Simulation summary

DFT-r2SCAN run on ZB indium(III) phosphide, S_{P}-P_{In}, charge +1, C3v symmetry, local vibrational mode: the 2nd highest of 6 found about its light atoms (remark: further local modes may be missing) finished: harmonic frequency ω = 364 cm-1, vibrational wavenumber in the harmonic approximation using a cell with 64 sites and a single k point = 366 cm-1
RPBE//rev-vdW-DF2 run on conversion of adsorbed HCOOH to adsorbed CHOH plus adsorbed oxygen on Ru(0001) covered beforehand by 1.3 hfac per nm², 1.59 nm² cell, hfac: hexafluoroacetylacetonate (remark: an adsorbed state may be short-lived) finished: activation energy from the adsorbed reactant = 1.08 eV
DFT-r2SCAN run on amorphous mixed oxide of indium, gallium and zinc in the atomic proportions 3:2:1, Zn atom (neighbours O at 1.97, 1.99 and 2.00 Å; H at 1.71 Å; nearest metal Ga at 3.06 Å; 1.71 Å from the defect) at interstitial H (charge -1; as H on metal; nearest metals Zn at 1.7 Å, In at 1.8 Å, In at 2.6 Å, In at 3.3 Å and Ga at 3.7 Å) (remark: such values missed their lab check; a learned potential made the glass; usually not the lowest form at this charge; the sign means little, as η is near 1) finished: zinc-67 quadrupolar coupling C_Q = -9.7 MHz, ηQ = 0.92
r2SCAN on PBEsol geometries run on trinickel aluminide (Ni3Al) in Pm-3m, O atoms dispersed at random in the lattice interstices, 12.0 for every 100 sites of the host lattice, starting from ferromagnetic order (remark: any ferromagnetism of this host is weak, and may not be real; this functional tends to overestimate metals' moments) finished: mean absolute local magnetic moment = 0.25 μB, maximum magnitude of the on-site magnetic moment = 0.92 μB
r2SCAN+rVV10 run on bare Ir(100) following fluorine adsorption, 20.4 × 10¹⁴ cm⁻² F added, 1.18 nm² surface cell (remark: a rebuilt layer, which a real surface needn't reach) finished: initial-state mean Bader charge of the surface iridium atoms that go on to bond 2 added F = -0.06 e, mean net atomic charge (Bader) after modification, surface Ir with 2 added F neighbours = 0.56 e, avg. Ir-Ir back bond length, surface before modification, intact bonds, surface Ir with 2 added F = 2.670 Å, mean bond distance from surface Ir carrying 2 added F to its back-bonded Ir neighbours, intact bonds, after modification = 2.688 Å
DFT-r2SCAN run on titanium in place of an tantalum atom in amorphous Ta39Al14N47, site average (remark: a learned potential made the glass) finished: QB(Ti) = 1.57 e, Bader region volume of the Ti atom = 9.8 Å^3, m_Ti = 0 μB, first-neighbour distance of the Ti atom = 2.05 Å
PBE0-D3(BJ)/SMD//B3LYP-D4 run on F⁻-induced Si–O bond scission in Si(CH3)(OH)2–OSiH3 (low-k SiCOH cluster model) in aqueous solution, +1 explicit H2O, [etchant] = 1 M, associative route (remark: this method missed its lab check; the change with temperature is unreliable; with so few waters the barrier may be far off) finished: log10 of the per-bond transition state theory rate in s⁻¹ at 80 °C in 1 M etchant = 6.0
one-shot HSE06 on r2SCAN+rVV10 orbitals and geometries run on a free-standing (100) film of 6 cation layers cut from polar orthorhombic (Pca21) HfO2, polar axis c, 1×2 cell, bare, doped with 2 Nd for Hf and 1 O vacancy per 51 Å² cell, dopants in the middle layers (remark: not checked against measurements; the doped film is only metastable; the k-mesh can miss a band edge; 4f levels left out) finished: IE (higher-E_vac face) = 8.44 eV, ionization energy of the surface with the lower vacuum level = 7.67 eV, depth of the conduction band minimum below the higher of the two surface vacuum levels = 4.19 eV, lower-vacuum-level-side electron affinity = 3.43 eV, calculated band gap (counting any surface states) = 4.2 eV
TASK on r2SCAN+rVV10 geometries run on 2H-MoTe2 (P63/mmc) substitutionally doped with phosphorus to 2.6×10²⁰ cm⁻³ (1% of the tellurium sites), layered bulk, neutral dopants in a periodic supercell, undoped r2SCAN+rVV10 lattice parameters, without SOC (remark: not checked against measurements) finished: energy of the conduction valley at K relative to the band edge in the undoped host = 0.026 eV, shift on doping of the K conduction valley relative to the conduction band minimum = -0.020 eV, depth of the K valence valley below the VBM, undoped host = 0.038 eV
r2SCAN ΔSCF on r2SCAN+rVV10 geometries run on bare Co(0001) surface, surface Co atom (bonded to 9 Co, and to N of the adsorbate; 0.2 Å above the adsorbate-free surface's top heavy atom; one of 2 alike) beside the adsorbed product of the step SiH3(NiPr2) → SiH3* + NiPr2*, surface coverage 1.19 nm⁻² (remark: its lab check passed, but had no case like this; its calibration, in a metal, may not carry over; the product may have lower forms; about the mean of a spin-split line) finished: Co 2p3/2 BE (vs. EF, one-point calibration to experiment) = 778.39 eV
r2SCAN ΔSCF on r2SCAN+rVV10 geometries run on bare Cu2O(111), Si atom (in C3H7Cl2Si; bonded to C and 2 Cl, and to O of the surface) of reacted Si(nPr)Cl3 (split into C3H7Cl2Si (on Cu and O) and Cl (on Cu)), coverage 0.81 per nm² (remark: its lab check passed, but had no case like this; another termination may be more stable; the surface is metastable, as it has a lower form; includes a rearrangement of the slab; other products may be lower; less sure, as electrons probably drifted into a level that the hole pulls down) finished: Si 2p3/2 core ionization energy (relative to the vacuum level of the surface with no adsorbate, calibrated using one experimental peak) = 107.84 eV
rev-vdW-DF2 run on β-Si3N4(0001) with 6.0 NH2 and 6.0 NH per nm², band of the antisymmetric N-H stretch of weakly hydrogen-bonded NH2 bonded to Si (5 modes per cell) at the reacting site before the step N-MoF5* + N2H4 → N-MoF4(NHNH2)* + HF (earlier: MoF6 binds at N-H and loses F as HF; one surface proton had also moved), 1.5 nm² cell finished: mean length of the bonds involved in the stretch = 1.020 Å